Crystal & Symmetry & System & lab value & Functional & Remark & Result \\
\hline
Hf$_4$InAl & P-6m2 & - & - & r2SCAN+SOC & - & calculated bandgap energy 0.00 eV \\
CaZnBr$_2$ & R-3m & - & - & HSE06 hybrid DFT & doubtful & electron effective mass m* 0.45 m₀ \\
RbCd$_2$BO$_3$Cl$_2$ & R32 & - & - & MACE-MPA-0 (machine-learned potential) & - & volume per atom 26.3 A^3/atom \\
BaCa$_2$PSb & P4mm & - & - & PET-MAD-S 1.6 (machine-learned potential) & - & elastic stiffness constant C$_{44}$ 12.60 GPa; ν$_H$ 0.266; isotropic aggregate V$_P$ 3.958 km s⁻¹; polycrystalline transverse sound velocity 2.235 km s⁻¹; Debye temperature from elastic constants 220.3 K \\
Sc$_2$InN$_3$ & P-3m1 & biaxial ε$_∥$ = -3.6%, (0001) plane & - & WC & - & calculated bandgap energy 0.65 eV \\
TeSnO$_4$ & P2$_1$3 & - & - & r2SCAN meta-GGA & - & crystallographic density D$_x$ 5.042 g/cm^3; avg. NN distance r$_{NN}$ 1.879 Å; lattice parameter a 7.422 Å; mean Te-site bond distance (CN = 4) 1.824 Å \\
V3NbRu2 & P4/mmm & - & - & DFT-LDA & - & density of states within about 0.2 eV of the Fermi energy 1.085 states/eV per atom \\
LiSr$_2$CuO$_4$ & P4/mmm & at the lattice parameters of LiSr$_2$AgO$_4$ & - & r2SCAN+D4 & doubtful & average ε$_∞$ 4.548; direction-averaged n(0) 2.132 \\
ZrPtZn & P-62m & on the lattice of ZrPtAl & - & PBEsol+SOC & - & density of states within about 0.2 eV of the Fermi energy 0.652 states/eV per atom \\
TiSnPtS$_6$ & P3m1 & under +5.4% shear between [1-100] and [11-20] & - & CAM-B3LYP & doubtful: the k-points may have missed a band edge, or a crossing of bands & calculated bandgap energy 3.48 eV \\
LuOBr & P4/nmm & - & - & DFT (PBEsol) & - & calculated bandgap energy 4.07 eV \\
BiGaSeO$_6$ & P312 & - & - & r2SCAN meta-GGA & - & heat of formation -1.23 eV per atom \\
Hf3VSi4 & Pmmm & on the lattice of Ti3VSi4 & - & HSE06 hybrid DFT & - & density of states within about 0.2 eV of the Fermi energy 0.336 states/eV per atom \\
ceria (CeO$_2$) & Fm-3m & -4.5% (110) biaxial strain, out-of-plane dimension fixed & unstrained CeO2 (Fm-3m): refractive index = 2.42 (at 589 nm); unstrained CeO2 (fluorite, Fm-3m): electronic permittivity = 5.31 & DFT (PBEsol) & - & lowest zone-center optical phonon frequency (negative if imaginary) 340.2 1/cm; average ε$_∞$ 7.469; direction-averaged n(0) 2.733 \\
LaAsO$_4$ (lanthanum arsenate) & I4$_1$/amd & at the lattice parameters of InAsO$_4$ & - & vdW-DF-cx & - & calculated bandgap energy 4.43 eV \\
Li$_2$CdI$_4$ & Cmmm & - & - & DFT (PBEsol) & doubtful & harmonic average of the effective mass of holes over crystal directions 0.914 m₀ \\
Ca$_2$MgN$_2$ & C2/m & biaxial ε$_∥$ = -0.5%, (001) plane & - & DFT (PBEsol) & - & lowest zone-center optical phonon frequency (negative if imaginary) 147.7 1/cm \\
SnSi$_2$Ge$_2$ & Cm & at 0.5 GPa & - & DFT-LDA & - & calculated lowest direct bandgap 0.391 eV \\
Nb$_2$Ga & I4/mmm & - & - & r2SCAN meta-GGA & - & volume per atom 17.1 A^3/atom \\
CaRhN & P4$_2$/mmc & - & - & PET-OMAD-S (machine-learned potential) & - & lowest zone-center optical phonon frequency (negative if imaginary) 44.44 1/cm \\
Ga$_2$PAs & P3m1 & biaxial ε$_∥$ = -1%, (0001) plane & - & WC & - & volume per atom 21.4 A^3/atom \\
NiNb2O6 & C2/m & - & - & r2SCAN meta-GGA & doubtful & harmonic average of the effective mass of holes over crystal directions 1.385 m₀ \\
Cs$_2$GeCl$_5$I & I4mm & - & - & r2SCAN meta-GGA & - & volume per atom 33.3 A^3/atom \\
LaRu$_2$ & Fd-3m & at the lattice parameters of LaCo$_2$ & unstrained LaRu2 (Laves, Fd-3m): band gap = 0 eV (a metal, no gap) & HSE06 hybrid DFT & - & calculated bandgap energy 0.00 eV \\
MgAgBr$_3$ & R-3 & - & - & r2SCAN meta-GGA & - & heat of formation -1.30 eV per atom \\
In2Al2PAs3 & P-4m2 & +2% biaxial strain in the (110) plane, other dimensions held & - & HSE12 & - & lowest zone-center optical phonon frequency (negative if imaginary) 63.39 1/cm \\
Zr$_2$P$_2$O & C2/m & -3% (100) biaxial strain, out-of-plane dimension fixed & - & DFT (PBEsol) & without LO-TO splitting & top zone-centre optical mode 613 1/cm \\
YPd$_3$Ga$_4$ & P4/mmm & - & - & DFT-LDA & doubtful: it includes the strain energy of another functional's geometry & heat of formation -0.65 eV per atom \\
diyttrium carbide electride & R-3m & biaxial ε$_∥$ = +0.8%, (0001) plane & - & optB88-vdW & - & density of states within about 0.2 eV of the Fermi energy 0.934 states/eV per atom; average electron speed at the Fermi level 2.093 10⁵ m/s; strain-induced change in total energy 1.599 meV atom⁻¹; average in-plane stress (tensile positive) 1.453 GPa \\
Be2Zn3S2Se3 & R3m & - & - & r2SCAN+rVV10 & - & volume per atom 19.1 A^3/atom \\
Hf2ZrCN2 & P3m1 & - & - & r2SCAN meta-GGA & - & volume per atom 12.1 A^3/atom \\
Al$_5$P$_3$As$_2$ & R3m & biaxial ε$_∥$ = +2.4%, (0001) plane & - & HSE06 hybrid DFT & - & calculated bandgap energy 2.07 eV \\